First-principles data

When trigonal NbLiO$_{3}$ is calculated with BEEF-vdW, the lattice parameter a is 5.188 Å and the lattice parameter c is 14.100 Å. In the lab, it shows a = 5.148, c = 13.867 Å (stoichiometric composition).